HSE06 on r2SCAN geometries run on low-density a-InGaZnO4 (ρ = 5.24 g/cm³), O atom (bonded to 1 In, 1 Ga and 1 Zn; 2.72 Å from the defect) at interstitial H (charge -1; as a hydroxyl; nearest metals Zn at 2.5 Å, In at 2.7 Å, In at 2.7 Å, Zn at 3.1 Å and In at 3.3 Å) (remark: such values missed their lab check; a learned potential made the glass; it may ionize in a larger cell; metals trap two of the electrons, and in HSE06 such forms are almost never as stable as charge +1; includes a lasting rearrangement of the glass) finished: quadrupole coupling C_Q of ¹⁷O = -5.42 MHz